## WS<sub>2</sub> with Ta impurities at 10^19.5 cm⁻³, grown at 900 °C under conditions corresponding to 0.75 on a scale from anion-poor (0) to anion-rich (1)
VASP (PBEsol with hybrid band edges) results
remark: an upper limit
log10 of the compensating charge per cm³: 12

## Ge:Ga ([Ga] = 10^19.75 cm⁻³) grown at 750 °C
Our DFT code (r2SCAN) results
remark: an upper limit
log10 of the compensating charge per cm³: 12

## SiGe alloy (Ge content: 5%, B concentration: 10^20.35/cm³, growth: 900 °C in 10^−1 bar hydrogen, post-growth anneal: 300 °C)
VASP (PBEsol) results
remark: an upper limit
log10 of the compensating charge per cm³: 12

## ZnSe doped to 10^19.4 cm⁻³ with nitrogen and grown at 300 °C in 10^0 bar of hydrogen with the anion chemical potential a fraction 0.31 of the way from the anion-poor to the anion-rich limit
VASP (PBEsol) results
remark: an upper limit
log10 of the compensating charge per cm³: 12